Si(111), with one H on each top Si atom, after adsorbing 2.6 HF per nm², removal of one surface atom as SiF3(g), 1.15 nm² cell by RPBE//r2SCAN+rVV10 (remark: not checked against measurements; a rebuilt layer, which a real surface needn't reach; an upper bound) => lowest removal energy found among the sites, with any ligands supplied by the surface 2.56 eV
tungsten (110) surface, bare before adsorption, with 28.3 × 10¹⁴ F atoms/cm² adsorbed, removal of one surface atom as WF6(g), 0.85 nm² supercell by RPBE//r2SCAN+rVV10 (remark: not checked against measurements; a rebuilt layer, which a real surface needn't reach; an upper bound) => lowest removal energy found among the sites, with any ligands supplied by the surface -1.15 eV